{"formula": "Zn2PtCa8", "sg": "C2/m, no. 12", "xc": "r2SCAN meta-GGA", "unscreened plasma energy of free electrons [eV]": 2.73, "least unscreened plasma energy over polarisations [eV]": 2.59, "lowest plasmon [eV]": 9.93, "plasmonic quality −ε1/ε2 at 633 nm": 0.81, "sunlight absorbed by an opaque piece [%]": 36, "daylight through a 10 nm film [%]": 46}
{"formula": "AuAgCa2", "sg": "Pmc21, no. 26", "xc": "r2SCAN meta-GGA", "interband ε2 (3 eV)": 4.3, "interband ε2 (5 eV)": 3.9}
{"formula": "LaAuZn", "sg": "P63/mmc", "xc": "r2SCAN meta-GGA", "mean Bader charge (La) [e]": 1.53, "mean Bader charge (Au) [e]": -1.39, "mean Bader charge (Zn) [e]": -0.14}
{"formula": "VRb2TeSe2", "sg": "C2/m, no. 12", "xc": "r2SCAN+rVV10", "nearest neighbours (V–Se) [Å]": 2.27, "nearest neighbours (V–Te) [Å]": 2.50, "nearest neighbours (Rb–Se) [Å]": 3.40}
{"formula": "ZnCa2Sb2", "sg": "P21/c, no. 14", "xc": "r2SCAN+rVV10", "mean electron mass [m_e]": 0.54}
{"formula": "C6H10Cl4CuN8", "sg": "P21/c, no. 14", "xc": "r2SCAN+rVV10", "calculated least direct gap [eV]": 1.74}
{"formula": "NaAg2HF4", "sg": "Fmm2, no. 42", "xc": "r2SCAN meta-GGA", "electron density of states mass [m_e]": 0.55, "effective density of conduction states at 300 K [per cm³]": 1e+19, "hole mass [m_e]": 2.3, "hole density of states mass [m_e]": 4.2, "effective density of valence states at 300 K [per cm³]": 2.1e+20, "distance to the next valence band [eV]": 0.22}
{"formula": "BaGaBi2", "sg": "P4/mmm", "xc": "r2SCAN+rVV10", "states at the Fermi level [per eV per atom]": 0.40}
{"formula": "Pt2La2GeAs", "sg": "P-6m2, no. 187", "xc": "r2SCAN meta-GGA", "unscreened plasma energy of free electrons [eV]": 3.20, "least unscreened plasma energy over polarisations [eV]": 1.98, "lowest plasmon [eV]": 13.19, "plasmonic quality −ε1/ε2 at 633 nm": 0.06, "sunlight absorbed by an opaque piece [%]": 51, "daylight through a 10 nm film [%]": 46}
{"formula": "monoclinic RbH2PO4", "sg": "P21/m", "xc": "r2SCAN meta-GGA", "electron mass (at 9° from c) [m_e]": 0.51, "electron mass (across that direction) [m_e]": 0.50}
{"formula": "SnAgSr", "sg": "Pnma, no. 62", "xc": "r2SCAN meta-GGA", "interband ε2 (0.5 eV)": 31, "interband ε2 (0.75 eV)": 22, "interband ε2 (1 eV)": 17, "interband ε2 (1.25 eV)": 11, "interband ε2 (1.5 eV)": 11, "interband ε2 (2 eV)": 16}
{"formula": "K2RaF4", "sg": "I41/amd", "xc": "r2SCAN meta-GGA", "mean electron mass [m_e]": 0.53}
{"formula": "TiTaSe4", "sg": "P2/m", "xc": "r2SCAN+rVV10", "shear modulus [GPa]": 29.1, "Young's modulus [GPa]": 70.6, "Poisson ratio": 0.21, "density [g/cm³]": 6.81, "hydrostatic bulk modulus [GPa]": 34.1, "universal anisotropy index": 3.1}
{"formula": "Hf4C3S", "sg": "P63/mmc, no. 194", "xc": "r2SCAN meta-GGA", "reflectance (450 nm) [%]": 30, "reflectance (550 nm) [%]": 41, "reflectance (633 nm) [%]": 53, "reflectance (650 nm) [%]": 55}
{"formula": "Ga2Zn2Au2Y", "sg": "R-3m, no. 166", "xc": "r2SCAN meta-GGA", "field gradient Vzz (Y) [×10²¹ V/m²]": -0.44, "field gradient's asymmetry (Y)": 0.00, "field gradient Vzz (Zn) [×10²¹ V/m²]": 0.23, "field gradient's asymmetry (Zn)": 0.00, "quadrupole coupling size (Zn) [MHz]": 0.677, "highest NQR line (Zn) [MHz]": 0.203}
{"formula": "Na2CrBr4", "sg": "C2/m", "xc": "r2SCAN+U+rVV10", "mean Bader charge (Na) [e]": 0.87, "mean Bader charge (Cr) [e]": 1.27, "mean Bader charge (Br) [e]": -0.75}
{"formula": "VUKCl6", "sg": "P-31c, no. 163", "xc": "r2SCAN+U+rVV10", "electron mass (in the ab plane) [m_e]": 9.2, "electron mass (along c) [m_e]": 12}
{"formula": "ZnCo6Fe", "sg": "P-6m2, no. 187", "xc": "r2SCAN meta-GGA", "site moments (Fe) [μB]": 2.92, "site moments (Zn) [μB]": -0.06}
{"formula": "NiTaGe", "sg": "P4/nmm, no. 129", "xc": "r2SCAN meta-GGA", "electrons per atom (filled shells, Ta 5d)": 4.1, "band centre from the Fermi level (filled shells, Ta 5d) [eV]": -2.76, "electrons per atom (filled shells, Ni 3d)": 8.8, "band centre from the Fermi level (filled shells, Ni 3d) [eV]": -2.52, "electrons per atom (filled shells, Ge 4s)": 1.3, "band centre from the Fermi level (filled shells, Ge 4s) [eV]": -10.27}
{"formula": "Ti3O13P3", "sg": "P21/m, no. 11", "xc": "r2SCAN+U", "density [g/cm³]": 2.97}
{"formula": "Ra2YUO6", "sg": "I4/m", "xc": "r2SCAN+U", "electron mass (in the ab plane) [m_e]": 4.5, "electron mass (along c) [m_e]": 3.8}
{"formula": "TaFeO4", "sg": "Pbcn, no. 60", "xc": "HSE06 hybrid DFT", "calculated band gap [eV]": 3.47}
{"formula": "CuPdRhZr", "sg": "Pmmm, no. 47", "xc": "r2SCAN meta-GGA", "bulk modulus [GPa]": 186}
{"formula": "K4NpO10S2Cl", "sg": "P2/c, no. 13", "xc": "r2SCAN meta-GGA", "hole mass (along b) [m_e]": 32}